{"compound": "Ca2 Ga5 Ge1", "space_group": "#63", "method": "r2SCAN meta-GGA", "mean interband ε2 from 800 to 2500 nm": 35}
{"compound": "Bi2 Rh1 Sr1", "space_group": "#71", "method": "r2SCAN+rVV10", "mean interband ε2 from 800 to 2500 nm": 27}
{"compound": "Pt4 Zn2 Zr3", "space_group": "#12", "method": "r2SCAN meta-GGA", "mean interband ε2 from 800 to 2500 nm": 40}
{"compound": "Co1 Sc1 Si2", "space_group": "#62", "method": "r2SCAN meta-GGA", "mean interband ε2 from 800 to 2500 nm": 20}
{"compound": "Ba2Cu4BiSb3", "space_group": "P-4m2", "method": "r2SCAN meta-GGA", "mean interband ε2 from 800 to 2500 nm": 13}
{"compound": "Sc2Pd9Cu", "space_group": "P4/mmm", "method": "r2SCAN meta-GGA", "mean interband ε2 from 800 to 2500 nm": 33}
{"compound": "C3 Hf2 Nb1", "space_group": "#62", "method": "r2SCAN meta-GGA", "mean interband ε2 from 800 to 2500 nm": 17}
{"compound": "YCu2GaGe", "space_group": "P4/nmm", "method": "r2SCAN meta-GGA", "mean interband ε2 from 800 to 2500 nm": 26}
{"compound": "Co3 Cu2 Pd1 Se8", "space_group": "#160", "method": "r2SCAN meta-GGA", "mean interband ε2 from 800 to 2500 nm": 26}
{"compound": "La2 Rh5 Sn1 Zn2", "space_group": "#127", "method": "r2SCAN meta-GGA", "mean interband ε2 from 800 to 2500 nm": 26}
{"compound": "B1 Co2 Ru1 Sc1", "space_group": "#123", "method": "r2SCAN meta-GGA", "mean interband ε2 from 800 to 2500 nm": 24}
{"compound": "As2 La2 Rh1", "space_group": "#194", "method": "r2SCAN+rVV10", "mean interband ε2 from 800 to 2500 nm": 18}
{"compound": "Ni2 Rh1 Sc8", "space_group": "#12", "method": "r2SCAN meta-GGA", "mean interband ε2 from 800 to 2500 nm": 31}
{"compound": "Am1 Bi3 Ce2", "space_group": "#164", "method": "r2SCAN+rVV10", "mean interband ε2 from 800 to 2500 nm": 13}
{"compound": "La2TiIr4Si3", "space_group": "P-4m2", "method": "r2SCAN meta-GGA", "mean interband ε2 from 800 to 2500 nm": 27}
{"compound": "As4 La2 Zn1", "space_group": "#119", "method": "r2SCAN meta-GGA", "mean interband ε2 from 800 to 2500 nm": 14}
{"compound": "P1 Sc3 Te2", "space_group": "#12", "method": "r2SCAN meta-GGA", "mean interband ε2 from 800 to 2500 nm": 11}
{"compound": "Ag1 Au2 Cu2 Zn2", "space_group": "#12", "method": "r2SCAN meta-GGA", "mean interband ε2 from 800 to 2500 nm": 46}
{"compound": "Nb1 Ru3 Zr2", "space_group": "#65", "method": "r2SCAN meta-GGA", "mean interband ε2 from 800 to 2500 nm": 35}
{"compound": "Au8 Si1", "space_group": "#139", "method": "r2SCAN meta-GGA", "mean interband ε2 from 800 to 2500 nm": 50}
{"compound": "C2 S1 Se3 Y6", "space_group": "#12", "method": "r2SCAN meta-GGA", "mean interband ε2 from 800 to 2500 nm": 6.7}
{"compound": "Ag5 Au6 Sn1", "space_group": "#71", "method": "r2SCAN meta-GGA", "mean interband ε2 from 800 to 2500 nm": 38}
{"compound": "Co1 Ga1 N1 Sr2", "space_group": "#123", "method": "r2SCAN meta-GGA", "mean interband ε2 from 800 to 2500 nm": 28}
{"compound": "La1 Mn2 P2", "space_group": "#139", "method": "r2SCAN meta-GGA", "mean interband ε2 from 800 to 2500 nm": 15}